DFT results

Within PET-OMat-S (machine-learned potential), Ce2 Ni2 Sn1 (space group Immm, No. 71) is found to have a formation energy of -0.52 eV/atom. Within r2SCAN, Fe on the Cu site in stannite Cu₂ZnGeSe₄ (space group I-42m, No. 121) (1 in 8) is found to have an a-axis length of 5.598 Å, a c of 11.22 Å, a ⟨d⟩ from the doped site to its 4 NNs of 2.423 Å and a volume change per atom of 0.962 %. Within PBEsol, Au1 Cu1 Pt1 Ti1 (space group I-4m2, No. 119) is found to have a bulk modulus B_0 of 204 GPa. Within PET-OMat-S (machine-learned potential), Bi on the S site in zinc-blende HgS (1 in 16) is found to have a ΔE_sub of 1.48 eV. Within PBEsol, Rb1 Sc5 Te8 (space group C2/m, No. 12) is found to have a V/N of 30.4 Å³ per atom. Within WC, a (001)-oriented surface of N2 Ru1 (space group Pnnm, No. 58) (4.0 Å film) is found to have a γ_surf of 2.03 J/m². Within HSE06, a neutral S vacancy (site 3 of 6) in Mg3Cd2HgS6 (space group Cm) (36-atom cell, from the pure elements) (remark: doubtful: it includes the strain energy of another functional's geometry) is found to have a defect formation enthalpy ΔH_f of 3.88 eV. Within HSE06+D3(BJ), a neutral Se vacancy defect (site 3 of 3) in Ge1 S1 Se3 Sn1 (space group C2/m, No. 12) (24-atom cell) is found to have a calculated maximum gap around the Fermi energy of 0.356 eV and a calculated gap between the highest occupied and lowest unoccupied levels of 0.356 eV. Within PBEsol, chalcopyrite ZnSiP₂ (space group I-42d, No. 122) is found to have a single-crystal elastic constant C44 of 71.93 GPa, a Hill-averaged Poisson ratio of 0.251, a longitudinal sound velocity v_l (polycrystalline) of 6.960 km s⁻¹, an isotropic aggregate V_S of 4.013 km s⁻¹ and a Debye temperature from elastic constants of 499.5 K. In the lab, ZnSiP2 (I-42d) shows a Debye temperature of 445 K (chalcopyrite, calorimetric, 0 K value, low-temperature specific heat). Within r2SCAN, a neutral As vacancy defect (next to 1 As, 2 Au and 1 Ni) in As8 Au3 Ni1 (space group R-3, No. 148) (24-atom cell, from the pure elements) is found to have a defect formation enthalpy ΔH_f of 1.33 eV. A (101)-oriented surface of Cl4 K2 O2 Os1 (space group I4/mmm, No. 139) (5.4 Å film) was studied in HSE06, where its valence band maximum below the vacuum level equals 7.20 eV. Within r2SCAN+rVV10, Ge on the As site (site 1 of 2) in As2 Rb2 S1 Se3 (space group P1, No. 1) (1 in 8) (remark: doubtful) is found to have a calculated maximum gap around the Fermi energy of 0.797 eV. Within HSE06, Zr on the W site in beta-WSi₂ (11.1% Zr) is found to have a calculated gap between the highest occupied and lowest unoccupied levels of 0.035 eV. Within r2SCAN, ZrNbCo4 (space group F-43m) is found to have a DOS near E_F (about ±0.4 eV) of 1.089 states/eV per atom and a spin polarisation near the Fermi level of 6.87 %. Within r2SCAN, ScPt5Ge (space group P4/mmm) is found to have an a-axis length of 3.978 Å, a c of 7.127 Å, a ρ_calc of 16.10 g cm⁻³, a mean NN distance of 2.606 Å and an average distance d_avg from Ge to the 8 nearest atoms of 2.523 Å. Within HSEsol, Hf2TiSnTe5S3 (space group Pm) is found to have a calculated electronic band gap of 0.00 eV. Within PBEsol, Cl substituting for Se (site 2 of 2) in a sheet of Mo4S5Se2Te (1 in 8) (remark: doubtful) is found to have an EA of 3.81 eV. I on the Se site in Cs4 Cu1 K1 O2 Se1 (space group P4/mmm, No. 123) (1 in 4) was studied in r2SCANh, where its calculated maximum gap around the Fermi energy equals 1.132 eV and its maximum spin magnetic moment on a single atom equals 0.035 μ_B. Li on the Ni site in Cs2 Ni3 S4 (space group P6₃/mmc, No. 194) (1 in 12) was studied in r2SCAN, where its ΔE_sub equals -0.44 eV. O on the P site (site 3 of 3) in As1 In4 P2 Sb1 (space group Pmm2, No. 25) (1 in 8) was studied in r2SCAN, where its a-axis length equals 4.306 Å, its lattice constant b equals 17.29 Å, its c equals 6.014 Å, its ⟨d⟩ from the doped site to its 4 NNs equals 2.301 Å and its volume change per atom equals -2.210 %. A (010) film of Hf2Co2Zn (about 10 Å thick (on the ordered crystal's own axes)) was studied in r2SCAN, where its calculated electronic band gap equals 0.00 eV. Within r2SCAN+D3(BJ)-ATM, Ru on the Rh site in Cu1 In1 Pd1 Rh1 (space group F-43m, No. 216) (1 in 8) (remark: doubtful) is found to have a ΔE_sub of 1.42 eV. Within HSE06, a (100)-oriented surface of Mg1 Pd5 Zn2 (space group I4/mmm, No. 139) (10.2 Å film) is found to have a WF of 4.36 eV. Within MS0, Pt2 S1 Se5 Te2 Zr2 (space group Pm, No. 6) (remark: doubtful: it includes the strain energy of another functional's geometry) is found to have a formation energy referenced to the Pm phases of Zr₂Pt₂S₃Se₅ and Zr₂Pt₂Te₃Se₅ of 37.80 meV per atom. Within mBEEF, Al2 Hf3 (space group P4₂/mnm, No. 136) is found to have a calculated electronic band gap of 0.00 eV. Hf2 S2 Se1 Te1 (space group Pm, No. 6) was studied in HSE03, where its calculated gap between the highest occupied and lowest unoccupied levels equals 0.125 eV. Within PBEsol, Sb substituting for C in Sc4C3 (space group I-43d) (1 in 12) is found to have a calculated gap between the highest occupied and lowest unoccupied levels of 0.000 eV and a calculated maximum gap around the Fermi energy of 0.235 eV. The (110) surface of NaSrAs (space group F-43m) (10.1 Å film) was studied in revTPSS, where its EA equals 2.46 eV. S substituting for As (site 6 of 6) in GaAlBAs3 (space group Pm) (1 in 24) was studied in PBEsol (remark: doubtful: the cell may not be fully relaxed), where its ⟨d⟩ from the doped site to its 2 NNs equals 2.041 Å. Within HSE06, a (010)-oriented surface of F5 Rb2 Ti1 (space group Immm, No. 71) (12.6 Å film) (remark: doubtful: it includes the strain energy of another functional's geometry) is found to have a γ_surf of 0.48 J/m². A sheet of Hf2TiS5Se was studied in HSE06, where its calculated maximum gap around the Fermi energy equals 1.365 eV and its calculated gap between the highest occupied and lowest unoccupied levels equals 1.365 eV. Within HSE06, Hf1 Mg2 O4 (space group I4₁/amd, No. 141) is found to have an a-axis length of 8.590 Å.